According to ωB97M-V//r2SCAN+rVV10, the reaction AlBr2* + F* + SiBr4(g) → AlBr3* + SiFBr3(g) at a top Al atom (originally bonded to 3 O and 3 F) on fluorinated α-Al2O3(0001) with 15.3 F/nm² (surface area of 1.37 nm² per cell) (remark: not checked against measurements; a state may be metastable) has a ΔE_uptake of the ligand of 0.71 eV.
At the r2SCAN-D4//PBE0-D3(BJ) level, the gas-phase reaction Li(dmamp) → Li + dmamp (dmamp: 1-dimethylamino-2-methyl-2-propoxo) (remark: not checked against measurements) shows a reaction enthalpy for bond cleavage at 298 K of 367.0 kJ/mol.
At the rev-vdW-DF2 level, Si2Zr (0 1 1) [Cmcm] (outer planes as cut: Si/Zr/Si2/Zr at depths of 0.0/0.2/0.7/1.2 Å, axes: 3.7 × 14.8 × 3.7 Å) (remark: not checked against measurements; the surface reconstructs far from this termination) shows a work function φ of 3.99 eV. Experiment gives Si2Zr (Cmcm) a work function of 3.95 eV.
At the ωB97M-V/SMD//B3LYP-D4 level, the second transition state in the aqueous cleavage of the Ga-P bond of Ga(OH)2(H2O)-PH2 (a cluster model of GaP) by acid hydrolysis with H3O⁺ (4 further explicit waters, etchant at 1 mol/L, hydrolysis; at this point: Ga-P breaks) shows a Wiberg bond index of the Ga–P bond to the leaving group of 0.25, a q_IAO(central Ga) of 1.31 e and a net atomic charge of the leaving P from IAO population analysis of 0.14 e.
According to r2SCAN, an O atom (bonded to 1 In and 3 Zn; 3.14 Å from the defect) at interstitial H (charge -1; as H on metal; nearest metals Zn at 1.6 Å, Zn at 1.8 Å, In at 2.7 Å, In at 2.7 Å and Zn at 3.2 Å) in amorphous-phase InGaZnO4 (remark: such values missed their lab check; a learned potential made the glass; usually not the lowest form at this charge; includes a lasting rearrangement of the glass) has a C_Q(¹⁷O) of 4.12 MHz and an EFG asymmetry parameter η of 0.36.
At the r2SCAN-D4//ωB97X-D3(BJ) level, gaseous HfOCl2 (name: dichlorooxohafnium) (remark: not checked against measurements) shows a vertical ionisation energy (VIE) of 10.61 eV, an adiabatic ionisation energy of 10.11 eV, a vertical electron affinity EA_v of 2.17 eV, an EA_adiab of 2.21 eV and an anion vertical detachment energy of 2.37 eV.
According to r2SCAN + T-matrix and Boltzmann transport, a Cd_In center in cubic InP [F-43m] (-1 charge state, 1 × 10²⁰ defects per cm³, excluding phonon scattering by free carriers) (remark: this method missed its lab check on dopants that give free carriers; the defect's scattering is probably a little low) has a mean phonon scattering rate at 0.5 THz due solely to defect-induced IFC changes of 0.0074 ns⁻¹, a mean phonon scattering rate at 1 THz due solely to defect-induced IFC changes of 0.20 ns⁻¹, a mean phonon scattering rate at 1.5 THz due solely to defect-induced IFC changes of 5.1 ns⁻¹, a mean phonon scattering rate at 2 THz due solely to defect-induced IFC changes of 25 ns⁻¹ and a mean phonon scattering rate at 3 THz due solely to defect-induced IFC changes of 23 ns⁻¹.
According to r2SCAN+rVV10, CF4 adsorbed on Mo(110), with half a layer of O in threefold hollows (2×1) (coverage 0.89 per nm², intact) has a deformation energy of the surface of 0.00 eV, a deformation energy of the adsorbate of 0.00 eV, an interaction energy between the distorted adsorbate and distorted surface of -0.27 eV, an E_c^nl contribution to E_ads of -0.20 eV, a ΔZPE of adsorption of 0.01 eV and a largest harmonic wavenumber of the adsorbed species of 1253 cm^-1.
At the harmonic transition-state theory on RPBE//rev-vdW-DF2 level, the reaction Pt(CH3)2(cod)* → Pt(CH3)2* + cod* on Si-terminated PtSi(011) (axes b < a < c) (cod: 1,5-cyclooctadiene) (remark: it probably has a faster way to split; DFT didn't follow the whole path; the saddle is mainly another motion than the bond's breaking) shows a log10(k_f/s⁻¹) at 200 °C of 7.3, a log10(k_f/s⁻¹) at 300 °C of 8.5, a log10(k_f/s⁻¹) at 400 °C of 9.4 and a common logarithm of the reaction probability per molecule striking the surface from the gas at 300 °C of -8.5.
At the B3LYP-D4/C-PCM level, the fifth transition state in the aqueous cleavage of the Si-O bond of SiF3-OAs(OH)2 (a cluster model of arsenic-doped oxide) by OH⁻ (3 further explicit waters, etchant at 1 mol/L, associative path; at this point: Si-O breaks and H transfer) shows a r(Si–O_leaving) of 1.940 angstrom and an absolute value of the imaginary frequency of 644 cm^-1.
According to ωB97M-V//ωB97X-D3(BJ), the gas-phase dissociation Te(OH)(OMe)⁻ → Te(OMe) + OH⁻ (remark: not checked against measurements) has a dissociation energy (T = 0 K) of 2.20 eV.
At the vdW-DF2 level, AlCl3 on (1×1)-H/Co(0001), H at fcc sites (adsorbed as the whole molecule, 1.19 per square nanometre) (remark: not checked against measurements; counts from the monomer, though the vapour can be largely dimers) shows an adsorption energy (negative if bound) of -0.43 eV.